First-principles data

CsYIn2Br6 [R3], on the lattice of CsLaIn2Br6
functional: TASK
calculated band gap: 4.8 eV

CoNi3Al2 [P2/m]
functional: HSE
electronic DOS in a window of about ±0.2 eV centered on the Fermi energy: 0.268 states/eV per atom
degree of spin polarisation around EF: -5.03 %
maximum site-projected spin moment: 2.220 μB

LaZrSbO6 [P312]
functional: r²SCAN
lowest zone-center optical phonon frequency (negative if imaginary): 95.82 cm-1
average electronic part of the relative permittivity: 3.887
orientationally averaged refractive index in the long-wavelength limit: 1.972
ne − no: -0.137

Mg3Pt2PdGa3 [P-62m]
functional: PET-MAD-S 1.6 (machine-learned potential)
bulk elastic modulus: 103 GPa

In3AlO6 [R-3]
functional: r²SCAN+D3(BJ)
remark: doubtful
hole effective mass (harmonic mean over directions): 4.119 m_0

IrNi2MgB [P4/mmm]
functional: HSE
enthalpy of formation: -0.4 eV per atom

BeHgMg2Te4 [R3m]
functional: sX-LDA
calculated band gap: 1.4 eV

2H-vanadium(IV) sulfide
functional: BEEF-vdW
electronic DOS in a window of about ±0.2 eV centered on the Fermi energy: 0.334 states/eV per atom
degree of spin polarisation around EF: -67.47 %
maximum site-projected spin moment: 0.923 μB